According to PET-OMat-S (machine-learned potential), Ga3AgBa (I4mm) has an elastic modulus C44 of 26.86 GPa, a Hill-averaged Poisson ratio of 0.279, an aggregate compressional wave velocity VP of 3.413 km s⁻¹, a polycrystalline shear wave velocity of 1.890 km s⁻¹ and a Debye temperature derived from elastic moduli of 217.7 K. At the SevenNet-l3i5 (machine-learned potential) level, Ta2Ru5Co (P4/mmm) shows an elastic modulus C44 of 46.83 GPa and a Hill-averaged Poisson ratio of 0.423. According to PET-OMat-S (machine-learned potential), Al3CuNb2 (P6_3/mmc) has an elastic modulus C44 of 91.12 GPa and a Hill-averaged Poisson ratio of 0.217. At the PBEsol level, Ga2AuPtLa (P4/nmm) shows an elastic modulus C44 of 38.22 GPa, a Hill-averaged Poisson ratio of 0.394, an aggregate compressional wave velocity VP of 3.715 km s⁻¹, a polycrystalline shear wave velocity of 1.555 km s⁻¹ and a Debye temperature derived from elastic moduli of 193.7 K. According to MACE-MPA-0 (machine-learned potential), Ca4Pt3 (R-3m) has an elastic modulus C44 of 29.81 GPa, a Hill-averaged Poisson ratio of 0.296, an aggregate compressional wave velocity VP of 3.557 km s⁻¹, a polycrystalline shear wave velocity of 1.915 km s⁻¹ and a Debye temperature derived from elastic moduli of 220.1 K. According to PET-MAD-S 1.6 (machine-learned potential), In2IrBa (R3m) has an elastic modulus C44 of 21.58 GPa, a Hill-averaged Poisson ratio of 0.322, an aggregate compressional wave velocity VP of 3.155 km s⁻¹, a polycrystalline shear wave velocity of 1.618 km s⁻¹ and a Debye temperature derived from elastic moduli of 177.0 K. According to PET-MAD-S 1.6 (machine-learned potential), Ti3N (R-3c) has an elastic modulus C44 of 88.16 GPa, a Hill-averaged Poisson ratio of 0.298, an aggregate compressional wave velocity VP of 7.556 km s⁻¹, a polycrystalline shear wave velocity of 4.052 km s⁻¹ and a Debye temperature derived from elastic moduli of 561.9 K. According to MACE-MPA-0 (machine-learned potential), Al3CuLa (Fmm2) has an elastic modulus C44 of 65.43 GPa, a Hill-averaged Poisson ratio of 0.234, an aggregate compressional wave velocity VP of 5.567 km s⁻¹, a polycrystalline shear wave velocity of 3.279 km s⁻¹ and a Debye temperature derived from elastic moduli of 400.0 K. According to MACE-MPA-0 (machine-learned potential), Al4Cu2Fe (I4/mmm) has an elastic modulus C44 of 82.12 GPa and a Hill-averaged Poisson ratio of 0.277. According to PET-OMat-S+D3(BJ) (machine-learned potential), GaGeSe (R-3m) has an elastic modulus C44 of 12.00 GPa and a Hill-averaged Poisson ratio of 0.257. At the SevenNet-0 (machine-learned potential) level, Al4GaAg2 (R-3m) shows an elastic modulus C44 of 19.84 GPa, a Hill-averaged Poisson ratio of 0.404, an aggregate compressional wave velocity VP of 4.233 km s⁻¹, a polycrystalline shear wave velocity of 1.702 km s⁻¹ and a Debye temperature derived from elastic moduli of 222.8 K. At the Stillinger-Weber (force field) level, Zn2Hg3Te5 (I-4m2) shows an elastic modulus C44 of 17.82 GPa, a Hill-averaged Poisson ratio of 0.343, an aggregate compressional wave velocity VP of 3.062 km s⁻¹, a polycrystalline shear wave velocity of 1.495 km s⁻¹ and a Debye temperature derived from elastic moduli of 158.4 K. According to r²SCAN, CdZn2HgTe4 (I-4) has an elastic modulus C44 of 26.37 GPa, a Hill-averaged Poisson ratio of 0.313, an aggregate compressional wave velocity VP of 3.354 km s⁻¹, a polycrystalline shear wave velocity of 1.751 km s⁻¹ and a Debye temperature derived from elastic moduli of 184.6 K. At the PET-OMat-S+D3(BJ) (machine-learned potential) level, Ca3Ba3As2P4 (P-62m) shows an elastic modulus C44 of 29.85 GPa and a Hill-averaged Poisson ratio of 0.279. According to SevenNet-l3i5 (machine-learned potential), Ni2ScGe2 (I4/mmm) has an elastic modulus C44 of 29.23 GPa, a Hill-averaged Poisson ratio of 0.405, an aggregate compressional wave velocity VP of 4.672 km s⁻¹, a polycrystalline shear wave velocity of 1.865 km s⁻¹ and a Debye temperature derived from elastic moduli of 254.2 K. At the r²SCAN level, AgBa2O2F (R-3m) shows an elastic modulus C44 of 11.86 GPa, a Hill-averaged Poisson ratio of 0.382, an aggregate compressional wave velocity VP of 3.565 km s⁻¹, a polycrystalline shear wave velocity of 1.560 km s⁻¹ and a Debye temperature derived from elastic moduli of 185.6 K. According to PET-OMat-S+D3(BJ) (machine-learned potential), VBaF6 (R-3) (remark: doubtful: the cell is unstable against strain in DFT) has an elastic modulus C44 of 14.43 GPa, a Hill-averaged Poisson ratio of 0.295, an aggregate compressional wave velocity VP of 4.039 km s⁻¹, a polycrystalline shear wave velocity of 2.177 km s⁻¹ and a Debye temperature derived from elastic moduli of 297.9 K. At the PET-MAD-S 1.6 (machine-learned potential) level, AlInSrGe2 (P3m1) shows an elastic modulus C44 of 32.50 GPa, a Hill-averaged Poisson ratio of 0.231, an aggregate compressional wave velocity VP of 4.403 km s⁻¹, a polycrystalline shear wave velocity of 2.603 km s⁻¹ and a Debye temperature derived from elastic moduli of 293.3 K. At the PBEsol level, Na2GaAlO4 (I-4) shows an elastic modulus C44 of 58.41 GPa, a maximum zone-centre vibrational frequency of the computational cell of 749.8 cm^-1, a Hill-averaged Poisson ratio of 0.301, an aggregate compressional wave velocity VP of 5.993 km s⁻¹, a polycrystalline shear wave velocity of 3.196 km s⁻¹ and a Debye temperature derived from elastic moduli of 456.7 K. At the MACE-MPA-0 (machine-learned potential) level, AlCuPt2 (I4/mmm) shows an elastic modulus C44 of 84.07 GPa, a Hill-averaged Poisson ratio of 0.345, an aggregate compressional wave velocity VP of 4.501 km s⁻¹, a polycrystalline shear wave velocity of 2.189 km s⁻¹ and a Debye temperature derived from elastic moduli of 303.2 K. According to SevenNet-l3i5 (machine-learned potential), Sn3Mg6Ba2 (P-62m) has an elastic modulus C44 of 13.10 GPa, a Hill-averaged Poisson ratio of 0.319, an aggregate compressional wave velocity VP of 3.693 km s⁻¹, a polycrystalline shear wave velocity of 1.906 km s⁻¹ and a Debye temperature derived from elastic moduli of 203.4 K. At the PET-OMat-S (machine-learned potential) level, Mg2InN (R-3m) shows an elastic modulus C44 of 9.47 GPa and a Hill-averaged Poisson ratio of 0.292. At the PET-OMat-S (machine-learned potential) level, Ti3TaIn2 (P4/mmm) shows an elastic modulus C44 of 82.91 GPa, a Hill-averaged Poisson ratio of 0.311, an aggregate compressional wave velocity VP of 4.470 km s⁻¹, a polycrystalline shear wave velocity of 2.340 km s⁻¹ and a Debye temperature derived from elastic moduli of 292.9 K. According to MACE-MPA-0 (machine-learned potential), Cu2LaSrSb2 (P-3m1) has an elastic modulus C44 of 32.81 GPa, a Hill-averaged Poisson ratio of 0.244, an aggregate compressional wave velocity VP of 3.824 km s⁻¹, a polycrystalline shear wave velocity of 2.227 km s⁻¹ and a Debye temperature derived from elastic moduli of 249.5 K.